First-principles data

We ran r²SCAN on orthorhombic VClF2 (space group Pnma, orthorhombic) and found that its ΔEf is -2.66 eV atom⁻¹. When monoclinic BaBe(BF4)F3 (space group P21, monoclinic) is calculated with the Bethe-Salpeter equation (on r2SCAN's bands), the Eb^BSE (lowest singlet exciton) is 1.879 eV, the energy of the first bright exciton relative to the lowest singlet exciton is 0.000 meV, the total oscillator strength f_tot of the first bright exciton is 0.23 per nm³, the lowest bright exciton oscillator strength for optimally polarised light is 0.7 per nm³ and the exciton singlet–triplet splitting is 156.0 meV. We ran r²SCAN on Be3Sc2O3(BO3)2 (space group P3) and found that its ΔEf is -3.04 eV atom⁻¹. We ran r²SCAN on cubic LaMn7O12 (space group Im-3, cubic) (transition: Curie) and found that its energy of the spin-disordered state relative to the magnetically ordered state is 84 meV per spin, its local magnetic moment size in the magnetically disordered state relative to the ordered state is 97 % and its pressure difference Δp (magnetically disordered minus ordered) is -2.0 GPa.